Simulation summary

tetragonal LiGe (I4$_1$/a), cell and coordinates from the r²SCAN meta-GGA by PBEsol + Boltzmann transport with a constant mean free path (remark: not checked against measurements) => three-axis average of the transverse orbital MR at a field-mean free path product of 100 T nm 3.3 %, three-axis average of the transverse orbital MR at a field-mean free path product of 1000 T nm 120 %, longitudinal orbital MR ratio [ρ(B) − ρ(0)]/ρ(0) at Bℓ = 100 T nm, three-axis mean 1.4 %, longitudinal orbital MR ratio [ρ(B) − ρ(0)]/ρ(0) at Bℓ = 1000 T nm, three-axis mean 28 %
cubic BN (F$\bar{4}$3m), H$_{i}$, charge -1, defect conc. 1E20 cm-3, w/o free-carrier scattering by HSE06 (partly with r2SCAN force constants) + T-matrix and Boltzmann transport (remark: the same calculation in r2SCAN missed its lab check on dopants that give free carriers; the defect's scattering is probably a little low) => lattice thermal conductivity κ$_L$ at 300 K with the defect modeled as a massless force-constant perturbation 475 W m-1 K-1
InGaZnO$_4$ (amorphous), O atom (bonded to 3 In and 1 Zn; 2.69 Å from the defect) at an O vacancy holding one H (charge +1; as H on metal; the missing O was bonded to 2 In and 1 Zn; nearest metals In at 2.1 Å, In at 2.1 Å, Zn at 2.3 Å, Ga at 2.9 Å and Zn at 3.1 Å) by r2SCAN (remark: such values missed their lab check; a learned potential made the glass; the structure isn't a minimum in HSE06) => nuclear quadrupole coupling constant C_Q of ¹⁷O -2.90 MHz, quadrupolar asymmetry 0.76
isolated neutral Cs–Os diatomic system, most stable electronic state found within the spin-unrestricted approach by scalar-relativistic r2SCAN => net unpaired electron count at an internuclear distance of 0.9 Å 1, net unpaired electron count at an internuclear distance of 1 Å 1, net unpaired electron count at an internuclear distance of 1.1 Å 1, net unpaired electron count at an internuclear distance of 1.2 Å 1, net unpaired electron count at an internuclear distance of 1.3 Å 1, net unpaired electron count at an internuclear distance of 1.4 Å 1
clean molybdenum (110) surface, reaction Mo(PhEt)2 → C16H19Mo* + H* (by C-H scission; Mo(PhEt)2 = bis(ethylbenzene)molybdenum) at a full inhibitor layer of butanethiol (bound by BuSH → C4H9S* + ½ H2; 5.9 per nm²), less one molecule per cell,, supercell area 1.54 nm², p$_{gas}$ = 10 Pa by transition-state theory on optB88-vdW//r2SCAN+rVV10 (remark: not checked against measurements; an unconfirmed saddle; with estimated vibrations) => Arrhenius activation energy at 250 °C, relative to the adsorbed state 1.60 eV, common logarithm of the forward reaction rate coefficient (per second, from the adsorbed state) at 250 °C -2.9, log10(k$_{rev}$/s⁻¹) at 250 °C 6.5
aqueous-phase scission of the silicon–oxygen bond in SiF$_3$-OSi(OH)$_3$ (a molecular model for SiO$_2$) by NH$_3$, 3 added explicit waters, c(etchant) = 1 mol/L, along the associative path by ωB97M-V/C-PCM//B3LYP-D4 (remark: this method missed its lab check; the change with temperature is unreliable) => log10(k$_{Eyring}$/s⁻¹) per bond at 80 °C with 1 mol/L etchant 2.5
amorphous In-Ga oxide (In:Ga = 1:1), O atom (bonded to 3 In and 1 Ga; 2.90 Å from the defect) at an O vacancy holding one H (charge +1; as H on metal; the missing O was bonded to 3 In and 1 Ga; nearest metals Ga at 1.9 Å, In at 2.2 Å, In at 2.5 Å, In at 2.8 Å and In at 3.2 Å) by HSE06 on r2SCAN geometries (remark: such values missed their lab check; a learned potential made the glass) => nuclear quadrupole coupling constant C_Q of ¹⁷O 2.03 MHz
bare Cu(111) substrate, ordered monolayer of the phosphonic acid C2H7O3P (R-PO(OH)2 → RPO3H* + ½ H2, R = ethyl), molecules packed at 3.64 per nm², 1 to a cell by optB88-vdW on rev-vdW-DF2 geometries (remark: not checked against measurements; noisy by about 0.05 eV) => WF of the uncoated surface 5.08 eV
gaseous CH3I by PBE0-D3(BJ) => permanent electric dipole moment 1.72 D, HOMO eigenvalue -7.31 eV, calculated H-L gap 6.37 eV, zero-point energy, E$_{ZPE}$ 96.2 kJ mol⁻¹, S⦵ at 298 K 253 J/(mol K)
gaseous P(SiH3)⁻, doublet, anion of: (silyl)phosphorus by ωB97X-D3(BJ) => P–Si distance 2.168 Å
hydroxylated α-Al$_2$O$_3$(0001) surface with 15.3 bridging OH groups per nm², band of the O-H stretch of OH bonded to two Al (the lower in wavenumber of 2 such; 4 modes per cell) at the reacting site before the step O-H* + MoOCl4 → O-MoOCl3* + HCl, cell area 1.4 nm² by r2SCAN+rVV10 => mean length of the bonds involved in the stretch 0.961 Å, bond-projected interatomic force constant in Cartesian coordinates 49.2 eV/Å²
reaction Al(N(CH3)2)(EtCp)* → Al(N(CH3)2)* + (EtCp)* on Al/Ni-terminated NiAl(110) by rev-vdW-DF2 (remark: this method puts whole depositions too far uphill) => ΔE$_{rxn}$ (species adsorbed separately) 0.69 eV
fluorinated (10$\bar{1}$0) facet of wurtzite-phase ZnO carrying 11.9 F per square nanometre, reaction Zn* + 2 F* + DME(g) → Zn vacancy + ZnF2(DME)(g) (DME = 1,2-dimethoxyethane) at a top Zn atom (originally bonded to 4 F and 1 O), 1.34 nm² surface cell by rev-vdW-DF2//r2SCAN+rVV10 (remark: not checked against measurements; the surface is metastable, as it has a lower form) => overall reaction energy per removed atom 1.27 eV
EtI adsorbed on amorphous Si2N2O with 1.7 NH2, 3.4 OH and 3.4 NH per nm², non-dissociative adsorption, θ = 0.85 nm⁻² by r2SCAN+rVV10 (remark: not checked against measurements; one small patch, and a learned potential made the glass; the surface is metastable, as it has a lower form) => adsorption energy, defined as E(adsorbate/surface) − E(surface) − E(free adsorbate) -0.53 eV
fifth intermediate in the aqueous cleavage of the Si-N bond of Si(OSiH3)(NH2)2-NHSiH3 (a cluster model of silicon oxynitride) by water (helped by H3PO4), 3 further explicit waters, etchant at 1 mol/L, associative path; at this point: adduct by B3LYP-D4/C-PCM => d(Si–N) for the bond to the leaving group 1.726 Å
amorphous WO3 with 4.1 OH per nm² (a model of tungsten's native oxide), reaction [C4H12NSi]H* + Ru(EtCp)2 → [C4H12NSi]Ru(EtCp)* + EtCpH (Ru(EtCp)2 = bis(ethylcyclopentadienyl)ruthenium) at a full inhibitor layer of bis(dimethylamino)dimethylsilane (bound by SiMe2(NMe2)2 + 2 H* → SiC4H13N* + C2H7N; 2.0 per nm²), less one molecule per cell,, 1.46 nm² cell by rev-vdW-DF2//r2SCAN+rVV10 (remark: not checked against measurements; one patch of a glass that a learned potential made) => TS energy relative to separated reactants 2.45 eV, activation barrier relative to the adsorbed state 3.46 eV, energy of the adsorbed products relative to the separated reactants 1.51 eV
CCCHCHCC adsorbed on Si/Ti-terminated C54-TiSi2(131) (axes a < b < c) by rev-vdW-DF2 => minimum adsorbate–surface C–Si distance 1.89 Å, minimum adsorbate–surface C–Ti distance 2.01 Å, maximum C–C bond distance in the adsorbate 1.47 Å, maximum C-H bond length within the adsorbate 1.10 Å
tetragonal AuPb$_3$ (I$\bar{4}$2m), cell and coordinates from the r²SCAN meta-GGA by LAK => ⟨v$_F$⟩ 6.33 ×10⁵ m/s
isolated neutral Cl–Pt diatomic system, lowest state found, E(AB) − E(A) − E(B) by scalar-relativistic CCSD(T) (remark: not checked against measurements) => interaction energy at a separation of 0.45 Å 2536.4 eV, interaction energy at a separation of 0.5 Å 1831.5 eV, interaction energy at a separation of 0.6 Å 1020.9 eV, interaction energy at a separation of 0.7 Å 604.2 eV, interaction energy at a separation of 0.8 Å 362.4 eV, interaction energy at a separation of 0.9 Å 218.6 eV
hydroxylated monoclinic ZrO2(-111), with 4.5 bridging OH per nm², H2O adsorbed on a full inhibitor layer of (dimethylamino)trimethylsilane (bound by SiMe3(NMe2) + H* → SiC3H9* + C2H7N; 3.0 per nm²), 1.33 nm² cell by r2SCAN+rVV10 => shortest O–Zr distance between the molecule and the surface (O in the molecule, Zr in the surface) 2.31 Å, shortest H–O distance between the molecule and the surface (H in the molecule, O in the surface) 1.68 Å, maximum O-H bond elongation upon adsorption 4 %, net Bader charge of the adsorbed molecule 0.00 e
gas-phase ion-pair formation e⁻ + MeNH2 → CH2NH2⁺ + H⁻ + e⁻, parent molecule: methylamine by B2GP-PLYP-D3(BJ)//ωB97X-D3(BJ) (remark: not checked against measurements) => thermochemical threshold at 0 K 9.57 eV
ZnEt2 adsorbed on bare NiSi(010), in the setting Pnma, whose b is the shortest axis, coverage 0.44 per nm², reacted: split into ZnC2H5 (on Ni and Si) and C2H5 (on Si), 1 Zn-C bond opened by r2SCAN+rVV10 (remark: not checked against measurements; the thin slab distorts; the surface is metastable, as it has a lower form; other products may be lower) => reactive adsorption energy from the gas (negative if exothermic) -2.96 eV
the reaction Ti(N(CH3)2)2* → Ti(N(CH3)2)* + N(CH3)2* on Si-terminated TiSi(210) (axes b < c < a) by harmonic transition-state theory on rev-vdW-DF2 (remark: this method missed its lab check on barriers; the saddle has no imaginary mode on a rigid slab) => log10(k$_1$/s⁻¹), forward step, T = 200 °C 2.0, log10(k$_1$/s⁻¹), forward step, T = 300 °C 4.1, log10(k$_1$/s⁻¹), forward step, T = 400 °C 5.5, log10(k$_{rev}$/s⁻¹) at 300 °C, per site at unit coverages 12.7
β-Si3N4(0001) with 6.0 NH2 and 6.0 NH per nm², surface N atom (bonded to H and Si, and to Si of the adsorbate; 0.1 Å below the adsorbate-free surface's top heavy atom) beside the adsorbed product of the step N-H* + N-SiHCl2* → (N)2SiHCl* + HCl (earlier: SiHCl3 binds at N-H and loses Cl as HCl), coverage 0.67 per nm² by PBEsol ΔSCF on r2SCAN+rVV10 geometries (remark: its lab check passed, but had no case like this; the product may have lower forms) => N 1s core-electron binding energy (CEBE) from the adsorbate-free substrate's vacuum level on a scale anchored to one measured line 401.36 eV, N 1s CLS relative to the substrate component 0.80 eV
rearranged form of α-cristobalite SiO2(101) with NH2, recoil ejection of O from the surface, kick along the outward normal to the O atom, which has 2 O-Si bonds to the surface and lies 2.29 Å below the highest atom, 1.63 nm² cell at 0 K by r2SCAN+rVV10 on r2SCAN geometries (remark: not checked against measurements) => energy to remove a neutral O atom to infinity without relaxation 9.54 eV
amorphous 3:1:2 indium-gallium-zinc oxide, O atom (bonded to 2 In, 1 Ga and 1 Zn; 3.90 Å from the defect) at an O vacancy (charge +2; the missing O was bonded to 2 In and 1 Ga; nearest metals Ga at 2.4 Å, In at 2.6 Å, Ga at 3.2 Å, In at 3.3 Å and Zn at 3.4 Å) by HSE06 on r2SCAN geometries (remark: such values missed their lab check; a learned potential made the glass) => nuclear quadrupole coupling constant C_Q of ¹⁷O 3.42 MHz
an isolated pair of neutral H and Cd atoms, lowest electronic state found, head-on collision, by centre-of-mass energy by scalar-relativistic MP2 (remark: not checked against measurements) => classical turning point at 1 eV 1.311 Å, classical turning point at 3 eV 1.171 Å, classical turning point at 10 eV 0.958 Å, classical turning point at 30 eV 0.737 Å, classical turning point at 100 eV 0.517 Å, classical turning point at 300 eV 0.3503 Å
orthorhombic CaPdIn$_2$ (Cmcm), r²SCAN geometry, a < c < b setting by r2SCAN with spin–orbit coupling => ⟨v$_F$⟩ 7.39 ×10⁵ m/s
product adduct in the gas-phase ligand-exchange reaction of Hf(CH$_3$O)$_4$ with AlH$_3$ to give HfH(CH$_3$O)$_3$ and AlH$_2$(CH$_3$O), S = 0 by ωB97X-D3(BJ) => Al–O distance (bond formed in the reaction) 1.82 Å, MBO of the Al–O bond that forms in the reaction 0.67
YAu3 (Pmmn), r2SCAN structure, axes a < c < b by PBEsol => ρ₀λ product along a (constant mean free path approximation) 16.5 ×10⁻¹⁶ Ω m², ρλ along the b axis at constant λ 13.7 ×10⁻¹⁶ Ω m², (ρ₀λ)_c, constant mean free path 19.6 ×10⁻¹⁶ Ω m², resistivity scaling figure of merit ρλ (constant-λ approximation, from orientation-averaged σ) 16.2 ×10⁻¹⁶ Ω m²
cubic GaAs (F$\bar{4}$3m), (110) antiphase boundary, after lateral rigid-body translation from the ideal structure, 2% in-plane biaxial tensile strain, fault spacing 30 Å by r2SCAN (remark: not checked against measurements) => calculated band gap of the perfect crystal 0.563 eV
first transition state in the aqueous cleavage of the Ti-N bond of Ti(OH)3-NH2 (a cluster model of the oxidised surface of a nitride of Ti) by HF, 3 further explicit waters, etchant at 1 mol/L, a path on which the metal first binds the new group; at this point: Ti-F forms by B3LYP-D4/C-PCM => d(Ti–N) for the bond to the leaving group 2.180 Å, imaginary frequency magnitude 114 1/cm, bond-forming Ti–F distance 2.767 Å, entering group–reaction centre–leaving group angle 84 deg